Computed values

HSE06 ΔSCF on r2SCAN+rVV10 geometries run on bare monoclinic HfO2(-111), surface Hf atom (bonded to 6 O, and to F of the adsorbate; 1.1 Å below the adsorbate-free surface's top heavy atom) beside intact adsorbed CHF3, coverage 0.76 per nm² (remark: its lab check passed, but had no case like this; its calibration, in a metal, may not carry over; less sure for a transition metal in a compound) finished: Hf 4f7/2 BE (vs. E_vac of the adsorbate-free surface, one-point calibration to experiment) = 21.87 eV